Calculated properties

gaseous Ni(tmeda)(C8H4F3O2S)2 (C8H4F3O2S has SMILES O=C(C=C([O-])C(F)(F)F)c1cccs1) (from the crystal with space group P21/c, 4 formula units per primitive cell) was studied in r2SCAN on an unrelaxed geometry taken from a crystal, where its energy of the S = 0 state relative to the S = 1 state equals 175 kJ/mol.